DFT results

According to SevenNet-l3i5 (machine-learned potential), monoclinic Mo<sub>3</sub>Ti in P2/m has a compression modulus of 216 GPa.
According to r²SCAN, tetragonal Mo<sub>2</sub>Ti<sub>2</sub>CN in I-4m2 has a compression modulus of 195 GPa.
At the PBEsol level, tetragonal Al<sub>2</sub>CuNi in P4/mmm shows a compression modulus of 152 GPa.
According to LDA, tetragonal Ti<sub>2</sub>CN in P4/mmm (cell parameters taken from Zr<sub>2</sub>CN) has a compression modulus of 84 GPa.
According to PET-OMAD-S (machine-learned potential), cubic InPtLi<sub>2</sub> in F-43m has a compression modulus of 78 GPa.
According to PBEsol, hexagonal NbC in P6<sub>3</sub>/mmc (cell parameters taken from NbN) has a compression modulus of 382 GPa. Experimentally, unstrained NbC (Fm-3m) has a bulk modulus of 296 GPa.
According to PBEsol, B2 MgAu in Pm-3m has a compression modulus of 93 GPa.
At the PBEsol level, ZnCd3Te4 in P-43m shows a compression modulus of 44 GPa.
According to PBEsol, trigonal GaSrSiH in P3m1 (under biaxial strain of +1.2% in the (0001) plane) has a compression modulus of 51 GPa.
At the PBEsol level, cubic SrF2 in Fm-3m shows a compression modulus of 74 GPa. As measured, it has a bulk modulus of 70 GPa (cubic, polycrystal, 293 K).
At the PET-OMAD-S (machine-learned potential) level, cubic Pt<sub>2</sub>Sc in Fd-3m shows a compression modulus of 187 GPa.
According to vdW-DF-cx, tetragonal HfSiC<sub>2</sub> in P-4m2 has a compression modulus of 175 GPa.
At the MACE-MPA-0+D3(BJ) (machine-learned potential) level, trigonal BeCdSSe in P3m1 shows a compression modulus of 66 GPa.
At the LDA level, cubic PtZrGe in F-43m shows a compression modulus of 168 GPa.
According to PBEsol, tetragonal Zn<sub>2</sub>BeSe<sub>3</sub> in I-4m2 has a compression modulus of 69 GPa.
According to PBEsol, tetragonal ordered ZnSe<sub>0.5</sub>Te<sub>0.5</sub> in P-4m2 (under biaxial strain of -3.6% in the (001) plane) has a compression modulus of 66 GPa.